crystal; system; method; remark; binding energy (positive if bound) relative to interstitial H 1.8 Å into the amorphous Si3N4 (Fermi level at the VBM of GaN) [eV]
interfacial N dangling bond backed by two Si and one Ga, with H added, in Si3N4 on the polar faces of GaN; Si3N4/GaN interface #1 (Ga-polar, (0001)), 1.1 Å on the amorphous Si3N4 side; hybrid DFT (HSE06); "one site in one model; a lower structure may be missing; a form with H as a separate proton is probably lower; not checked against measurements"; -2.83